A neutral O interstitial in Mo6PtAl (P-4m2) (32-atom cell) was studied in HISS, where its density of states within about 0.4 eV of the Fermi energy equals 0.447 states/eV per atom.